Calculated properties

* Eu2O2Se [P-3m1]: GGA-PBEsol formation enthalpy -2.69 eV per atom
* tetragonal LuGaH4F2 [I4/mmm]: GGA-PBEsol formation enthalpy -1.10 eV per atom
* rhombohedral tantalum(IV) telluride [R-3m]: r²SCAN+D3(BJ) formation enthalpy -0.38 eV per atom
* CsLaTe2 [P63/mmc]: r²SCAN formation enthalpy -1.78 eV per atom
* orthorhombic Hf3Si [Cmcm]: GGA-PBEsol formation enthalpy -0.33 eV per atom
* tetragonal Cr2Pt9Cu [I4/mmm], ordered I4/mmm structure with 67% unlike-atom pairs: GGA-PBEsol formation enthalpy -0.20 eV per atom
* trigonal Ba2Al3InO8 [P3]: GGA-PBEsol formation enthalpy -2.74 eV per atom
* rhombohedral thorium nitride fluoride [R-3m]: r²SCAN+D3(BJ) formation enthalpy -3.17 eV per atom
* Li2TlGaSe2Te2 [P1]: AM05 (remark: doubtful: it includes the strain energy of another functional's geometry) formation enthalpy -0.60 eV per atom
* tetragonal Ti3WRu3Co [P4mm]: GGA-PBEsol formation enthalpy -0.45 eV per atom
* hexagonal V2Mn3Au [P63/mmc]: GGA-PBEsol formation enthalpy 0.04 eV per atom
* trigonal Cd6Ag2Ga [P-3m1]: AM05 (remark: doubtful: it includes the strain energy of another functional's geometry) formation enthalpy 0.02 eV per atom
* Hf4MoSi3C8 [P3m1]: r²SCAN formation enthalpy -0.11 eV per atom
* trigonal Tl2MnF6 [P-3m1]: TM formation enthalpy -2.30 eV per atom
* rhombohedral MgLa2TiO6 [R-3]: MACE-MPA-0 (machine-learned potential) formation enthalpy -3.42 eV per atom
* Sn3S3Se2Te [P3m1]: r²SCAN+D3(BJ) formation enthalpy -0.42 eV per atom